Computed values

InGaZnO4 quenched into the amorphous state at 270 K ps⁻¹, O atom (bonded to 2 In and 2 Ga; 3.27 Å from the defect) at an O vacancy holding two H (charge 0; as two H on metals; the missing O was bonded to 2 Ga and 1 Zn; nearest metals Zn at 1.8 Å, Ga at 2.0 Å, Ga at 2.2 Å, In at 3.6 Å and Zn at 3.7 Å); r2SCAN meta-GGA (remark: not checked against measurements; a learned potential made the glass; includes a lasting rearrangement of the glass; with the core hole its sign may differ); initial-state O 1s binding energy relative to the average for oxygen in the defect-free film 0.37 eV; change in the atom's initial-state O 1s binding energy on introducing the defect -0.32 eV
polar orthorhombic ZrO2 (space group 29) with cation-site Tm at 18.8% and compensating O vacancies on 4.69% of the O sublattice, stress-free, one quasi-random Zr26Tm6O61 cell; HSE06 hybrid DFT (remark: not checked against measurements; the polar phase is strongly distorted; 4f levels left out); computed band gap Eg (counting any defect levels) 5.2 eV
the gas-phase dissociative ionization e⁻ + GeCl2(OH) → GeCl2 + OH⁺ + 2 e⁻; CCSD(T)//ωB97X-D3(BJ) (remark: not checked against measurements); minimum energy thermochemically required for the reaction at 0 K 15.15 eV
the gas-phase reaction HfCp2Cl2 + cyclo[NHSiH2NHSiH2] → Hf(NHSiH2NHSiH2(cyclo[CHCHCHCHCH]))CpCl2, second reactant: a molecular model of a silazane ring of two Si; surface modeled: silicon nitride; ωB97X-D3(BJ); length of the reacting Hf–C bond in the first reactant 2.48 Å; Mayer bond order (MBO) of the reactive Hf–C bond in the first reactant 1.80; Hirshfeld charge of Hf in the first reactant 0.51 e
Al2Sc intermetallic in Fd-3m, substitutional C (C_Al) in the off-centre configuration; DFT (PBEsol) (remark: not checked against measurements); relative formation energy of C (most stable site = 0) under extreme Al-rich conditions, at which a native defect forms at no energy cost 1.49 eV; relative formation energy of C (most stable site = 0) under extreme Sc-rich conditions, at which a native defect forms at no energy cost 0.53 eV; defect formation energy relative to the lowest-energy C site, with chemical potentials halfway between their extremes 1.01 eV
zinc blende Ge0.5Si0.5 in F-43m, Be substituting for Ge (Be_Ge); HSE06 hybrid DFT (remark: may be too deep); E(−1/−2) - E_VBM 0.41 eV; E_CBM - E(−1/−2) 0.68 eV
reaction Al(C2H5)* → Al* + C2H5* on Al-terminated Al3Ti(110); r²SCAN+rVV10//rev-vdW-DF2 (remark: this method puts whole depositions too far uphill); energy change of the surface reaction, each species adsorbed on its own 0.59 eV
N2H4 on Mo(110) with 6.2 preadsorbed O atoms per nm², 1.12 nm² cell; rev-vdW-DF2 (remark: this method missed its lab check on clean surfaces); adsorption energy, with more negative values meaning stronger binding -1.65 eV; change in adsorption energy relative to the clean surface (positive = weaker binding) 0.08 eV
wurtzite gallium mononitride in P63mc, Ta substituting for Ga (Ta_Ga); r²SCAN with HSE06 band edges + a polaron self-interaction correction; ZPL (h⁺ capture at q = +1) 2.81 eV; E_rel (h⁺ capture at q = +1) 0.55 eV; mean phonon energy ħω for hole capture at q = +1 81 meV; lower bound on the Huang–Rhys factor S for hole capture in charge state +1 6.8; classical barrier for nonradiative hole capture in charge state +1 2.31 eV; emission linewidth at 300 K for hole capture by the +1 charge state 0.52 eV
the aqueous cleavage of the Si-Si bond of Si(OSiH3)2(SiH3)-SiH3 (a cluster model of silicon under its native oxide) by HF2⁻, 3 further explicit waters, etchant at 1 mol/L, associative path; r²SCAN-D4/SMD//B3LYP-D4 (remark: this method missed its lab check; the change with temperature is unreliable; B3LYP-D4 and ωB97M-V disagree, so the saddle may be misplaced); common logarithm of the transition-state theory (TST) rate per bond per second in 1 molar etchant at 80 °C 2.5
amorphous Al2O3 layer between (001)-oriented TiN electrodes with an additional 5.2 oxygen atoms per square nanometre, N atom (bonded to 6 Ti at 2.07 to 2.42 Å; 2.2 Å into the electrode from the electrode's outer plane) in a stack; LAK ΔSCF on r²SCAN geometries (remark: atoms' shifts narrowly missed their lab check; one small model of the interface; the stack has a lower, rebuilt form); BE(N 1s) from the Fermi level after calibration against a single measured line 396.84 eV; EB(N 1s) − mean EB(N 1s, electrode interior) -0.40 eV
the gas-phase dissociation In(EtCp)Me → InMe + EtCp; PBE0-D3(BJ)//ωB97X-D3(BJ) (remark: not checked against measurements); D_0 1.14 eV